Calculated properties

Compound, Space group, System, Theory, Remark, Result
amorphous indium gallium zinc oxide with an atomic ratio of In:Ga:Zn = 4:2:3, -, "11 non-hydroxyl O atoms (those within 4 Å of the defect) at interstitial H (charge -1; as a hydroxyl; nearest metals Ga at 2.3 Å, Zn at 2.5 Å, Zn at 2.5 Å, Zn at 2.5 Å and Ga at 2.6 Å)", r²SCAN, "not checked against measurements; a learned potential made the glass; it may ionize in a larger cell; metals trap two of the electrons, and in HSE06 such forms are almost never as stable as charge +1; without the cell's charged background, about 0.2 eV higher per unit of positive charge", average defect-induced change in the initial-state O 1s binding energy of the same atoms -0.03 eV
"indium zinc oxide (amorphous, 1 In per 2 Zn)", -, "O atom (neighbours Zn at 1.98 Å (which has 4 O), In at 2.06 Å (5 O), In at 2.10 Å (5 O); 2.53 Å from the defect) at an O vacancy (charge 0; the missing O was bonded to 2 In and 2 Zn; nearest metals In at 2.0 Å, Zn at 2.0 Å, Zn at 2.1 Å, In at 2.4 Å and Zn at 3.4 Å)", HSE06 on r²SCAN geometries, such values missed their lab check; a learned potential made the glass; it may ionize in a larger cell, C_Q(¹⁷O) 5.87 MHz; EFG tensor asymmetry 0.62
4H-SiC, -, "B–B defect pair (B_Si–B_Si), most favourable atomic arrangement for each defect charge", HSE, the pair may not be bound; not checked against measurements, "(-2/-1) CTL above the VBM 1.14 eV; shift per unit pressure of the (-1/-2) defect level measured from the valence band edge, ET − EV -11 meV/GPa; pressure coefficient of the depth of the (-1/-2) charge transition level below the conduction band edge 14 meV/GPa"
monoclinic InGaZnO4, "P2/m, monoclinic", "Ga-site Fe (Fe_Ga), Ga and Zn ordered in rows, charge 0, spin 5/2, about Cs symmetry, nucleus: O with 1 Ga at 1.87 Å, 2 Zn at 1.98 Å and 1 Fe at 2.17 Å, 2.17 Å from the atom with the most spin", r²SCAN on HSE06 geometries, in a test radical the isotropic part was over 25% off the all-electron value, isotropic hyperfine parameter a for ¹⁷O -8.37 MHz; anisotropic part b of the ¹⁷O hyperfine interaction (A∥ = a_iso + 2b) -2.90 MHz
reaction Rh(cyclo[CCH2CH2CHCHCH2CH2CH])(EtCp)* → Rh(EtCp)* + cyclo[CCH2CH2CHCHCH2CH2CH]* on Rh(211), -, -, optB88-vdW//rev-vdW-DF2, the same calculation in rev-vdW-DF2 missed its lab check; the saddle is mainly another motion than the bond's breaking, reaction barrier measured from the adsorbed reactant 0.41 eV
hafnium-doped wurtzite Al0.75Sc0.25N (6.25% of the cation sites) with 2.08% compensating cation vacancies, -, "(0001) growth plane, +1% biaxial strain, one quasi-random Al32Sc12Hf3N48 simulation cell, free of domain walls", DFT-LDA, not checked against measurements, elastic modulus C11 296 GPa; elastic modulus C12 155 GPa; elastic modulus C13 135 GPa; elastic modulus C33 173 GPa; elastic modulus C44 113 GPa
rutile SnO2, P42/mnm, "Al on Sn's site, in its lowest form at each charge", HSE, the supercell may bias an open shell's anisotropy; not checked against measurements, "minimum principal component of the elastic dipole tensor for q = 0 (positive = expansive) -13.4 eV; intermediate eigenvalue of the elastic dipole tensor in charge state 0 (positive for lattice expansion) -12.1 eV; elastic dipole tensor, max. principal value (q = 0, > 0 for expansion) -2.6 eV"
cubic Li2PdGa, "F-43m, cubic", "orientation-averaged, single crystal, diffuse surface scattering (p = 0)", r²SCAN + a Boltzmann size-effect model, not checked against measurements; its bulk resistivity comes from a calculation that missed its lab check, "ρ_film (5 nm, 295 K) 16.4 uOhm cm; ρ_film (10 nm, 295 K) 12.6 uOhm cm; ρ_film (20 nm, 295 K) 10.5 uOhm cm; ρ_film (50 nm, 295 K) 9.36 uOhm cm"